Simulation summary

tantalum nitride (TaN) (space group P6̄m2), freestanding (0001) thin film (t = 0.72 nm), 5 atomic planes, Ta termination on each side, ordered F adsorption on the top surface at 6.7 atoms nm⁻² by PBEsol on rescaled r2SCAN geometries (remark: not checked against measurements) → E_ads per F atom (vs. ½ F₂, negative = exothermic, ZPE excluded) -4.91 eV
tantalum arsenide (TaAs) (space group I4₁md), freestanding (001) thin film (t = 0.59 nm), 4-atomic-layer slab, asymmetric termination, ordered F adsorption on the Ta-terminated top side at a coverage of 8.4 × 10¹⁴ atoms/cm² by r2SCAN (remark: not checked against measurements; for the clean film: magnetic here, unlike the bulk, perhaps spuriously) → E_ads per F atom (vs. ½ F₂, negative = exothermic, ZPE excluded) -5.16 eV
NiSi (space group Pnma), free-standing 1.28 nm thick (100) film, 20 atomic layers, both faces Si-terminated and cut 0.87 Å above the next Ni layer, with 5.4 F atoms/nm² adsorbed in an ordered layer on the top face by r2SCAN (remark: not checked against measurements) → E_ads per F atom (vs. ½ F₂, negative = exothermic, ZPE excluded) -4.39 eV
tantalum phosphide (TaP) (space group I4₁md), freestanding (001) thin film (t = 1.14 nm), 8-atomic-layer slab, asymmetric termination, ordered F adsorption on the Ta-terminated top side at a coverage of 9 × 10¹⁴ atoms/cm² by RPBE on rescaled r2SCAN geometries (remark: not checked against measurements) → E_ads per F atom (vs. ½ F₂, negative = exothermic, ZPE excluded) -4.60 eV